First-principles data

extra Mn atom in organosilicate glass (SiCOH) with CH2 as a quarter of its bridges, q = +2, ensemble mean over amorphous models, lowest-energy site in each
functional: r2SCAN
remark: this method missed its lab check; the glass is a bond-switching model
d_min(Mn–X), X = any neighbouring atom: 2.05 Å

GaAs (F-43m, No. 216), Mn on Ga's site at the Ga core of the Lomer edge dislocation, Burgers vector 1/2⟨110⟩, line along ⟨110⟩, glide plane (001), core structure: 5/7 ring, one defect per 16.0 Å of line
functional: r2SCAN
remark: the crystal between the cell's cores is strongly sheared
shortest interatomic distance to Mn at the core in charge state -1: 2.57 Å
Loewdin partial charge of the manganese atom at the dislocation core, for overall defect charge -1: 1.09 e
local magnetic moment of Mn at the dislocation core, charge state -1 (Hirshfeld partitioning): 4.49 Bohr magnetons
distance of the lowest-energy site from the dislocation core centre, charge state -1: 4.2 Å
ΔV/V (Voronoi) of its most favorable site in the clean core (q = -1): 11.0 %

Si (Fd-3m, No. 227), Mn on Si's site at the Frank partial of interstitial type, Burgers vector 1/3⟨111⟩, line along ⟨110⟩, fault plane (111), core structure: 5/7 ring, with every atom fourfold, one defect per 15.4 Å of line
functional: r2SCAN
shortest interatomic distance to Mn at the core in charge state 0: 2.44 Å
Loewdin partial charge of the manganese atom at the dislocation core, for overall defect charge 0: 0.96 e
local magnetic moment of Mn at the dislocation core, charge state 0 (Hirshfeld partitioning): 4.08 Bohr magnetons
distance of the lowest-energy site from the dislocation core centre, charge state 0: 1.9 Å
ΔV/V (Voronoi) of its most favorable site in the clean core (q = 0): 5.0 %